We ran GGA-PBEsol on SrBaHf2O6 (Fm-3m) and found that its K0 is 176 GPa.
When AlGaS3 (R3c) is calculated with PET-OMat-S (machine-learned potential), the K0 is 89 GPa.